Simulation summary

amorphous InGaZnO4 of low density (4.75 g/cm³), O atom (neighbours Ga at 2.03 Å (which has 5 O), In at 2.09 Å (5 O), In at 2.16 Å (4 O), Zn at 2.21 Å (4 O)), defect-free, quenched sample 1, 1 eV broadening, energy scale calibrated to ZnO's measured peak
functional: r2SCAN with half a core hole
remark: such values missed their lab check; a learned potential made the glass
onset of the O K-edge absorption (where the cross-section reaches 0.25 Mb): 531.70 eV
centroid of the O K-edge absorption (over 528 to 548 eV): 538.56 eV
peak energy of the O K-edge absorption (1st of 4 peaks): 534.4 eV
peak energy of the O K-edge absorption (2nd of 4 peaks): 536.4 eV
peak energy of the O K-edge absorption (3rd of 4 peaks): 540.3 eV
peak energy of the O K-edge absorption (4th of 4 peaks): 545.3 eV